DFT results

When Al on Si's site next to As on Si's site in alpha-quartz SiO2 (P3221) (net spin 1 μB at charge -1 and 0 μB at charge -2) is calculated with HSE06 hybrid DFT (remark: one charge is never the lowest (negative U); the pair isn't bound at some charges; such barriers missed their lab check, and real ones can be far lower), the classical e⁻ capture barrier (CCD curve crossing, q_initial = -1) is 0.04 eV, the non-radiative electron-capture barrier by Marcus theory, starting from charge state -1 is 0.07 eV and the Marcus barrier for hole capture in charge state -2 is 1.94 eV.
When *Al(CH₃)₃ decomposition to *Al(CH₃)₂ + *CH₃ over the Al-terminated (100) facet of RuAl already covered by 14.9 F adatoms per nm² (1.07 nm² cell) is calculated with r²SCAN+rVV10//rev-vdW-DF2 (remark: the same calculation in rev-vdW-DF2 missed its lab check on clean surfaces' barriers; the surface itself rearranges; it binds differently on the clean surface), the transition-state energy relative to that on the clean surface, both referenced to the gas phase is 0.21 eV.
When a C atom (in C8H18N2Ni; bonded to 2 N and C) of the adsorbed product of the step Si-H* + Ni(iPr-amd)2 → Si-Ni(iPr-amd)* + HiPr-amd (iPr-amd = N,N'-diisopropylacetamidinato) on H-terminated Si(100)-(2×1) (one H per dimer atom) (coverage 0.85 per nm²) is calculated with r²SCAN+rVV10 (remark: the product may have lower forms), the carbon–nitrogen bond length is 1.33 Å, the C–C bond length is 1.50 Å and the perpendicular height above the outermost heavy atom of the adsorbate-free substrate is 4.1 Å.
When the gas-phase protolysis B(CH3)3 + CH3C(O)OH → B(CH3)2(OC(CH3)(O)) + CH4 is calculated with PBE0-D3(BJ)//ωB97X-D3(BJ) (remark: the same calculation in ωB97M-V missed its lab check on activation energies), the enthalpy of the singlet transition state relative to the separated reactants at 298 K is 16.3 kJ/mol.
We ran B2GP-PLYP-D3(BJ)//ωB97X-D3(BJ) on gaseous Zr(OMe)3(OSiMe3) (name: trimethoxo(trimethylsiloxo)zirconium) (remark: not checked against measurements; the ion is at best metastable) and found that its electron affinity (adiabatic) is -0.44 eV and its negative-ion vertical detachment energy is 0.91 eV.
When an O atom (neighbours Ga at 1.84 Å (which has 4 O), Ga at 1.84 Å (4 O), In at 2.16 Å (6 O); 3.86 Å from the defect) at an O vacancy (charge 0; the missing O was bonded to 1 In and 2 Ga; nearest metals Ga at 1.4 Å, In at 1.9 Å, Ga at 2.2 Å, In at 3.6 Å and Ga at 3.7 Å) in amorphous In-Ga-O with In:Ga = 1:1 is calculated with HSE06 ΔSCF on r²SCAN geometries (remark: not checked against measurements; a learned potential made the glass), the oxygen 1s core-level binding energy minus its mean value in the film without defects is 0.45 eV.
We ran BEEF-vdW on rescaled rev-vdW-DF2 geometries on substitutional Sc at the Ta site 1.3 Å below the Al-terminated Al₃Ta(110) surface (remark: the same calculation in rev-vdW-DF2 missed its lab check on pure metals) and found that its E_f(Sc_Ta) with respect to solid Sc and Ta is -0.27 eV and its impurity segregation energy, E(this site) − E(same site type 4.0 Å deep) is -0.21 eV.
When the reaction O-H* + Ga(NMe2)3 → O-Ga(NMe2)2* + HNMe2 (first ligand exchange) on hydroxylated wurtzite ZnO(0001), with 5.6 bridging OH per nm² (1.08 nm² cell) is calculated with RPBE//r²SCAN+rVV10 (remark: r2SCAN+rVV10 missed its lab check on barriers; a higher saddle may lie on the way; a more strongly bound state lies off this path; the polar slab has an unscreened field), the activation energy from the adsorbed state is 0.44 eV.